* orthorhombic C2N2 (Pbca, No. 61), at 1 GPa: DFT-LDA hole effective mass (harmonic mean over directions) 3.040 m_e
* triclinic C8H6N2O2Se4 (P-1, No. 2), +1.6% biaxial strain in the (100) plane: r2SCAN+D3(BJ) hole effective mass (harmonic mean over directions) 0.529 m_e, elastic strain energy 0.248 meV atom⁻¹, mean biaxial stress (tension positive) 0.142 GPa
* trigonal In3Ga5Se5S3 (P3m1, No. 156), at 2 GPa: rev-vdW-DF2 hole effective mass (harmonic mean over directions) 0.189 m_e
* NaHgS (C2/m): DFT-LDA hole effective mass (harmonic mean over directions) 0.732 m_e
* triclinic C22H24S2 (P-1, No. 2), at 2 GPa: DFT-LDA (remark: doubtful: the result may owe much to the strain of another method's geometry) hole effective mass (harmonic mean over directions) 2.276 m_e
* rhombohedral CaNiCl6 (R-3, No. 148): r2SCAN+rVV10 (remark: doubtful) hole effective mass (harmonic mean over directions) 5.486 m_e
* triclinic BeZn3Cd6S2Te8 (P1, No. 1): GGA-PBEsol hole effective mass (harmonic mean over directions) 0.417 m_e
* monoclinic Ga2Al2NP3 (Cm, No. 8): TPSS hole effective mass (harmonic mean over directions) 0.279 m_e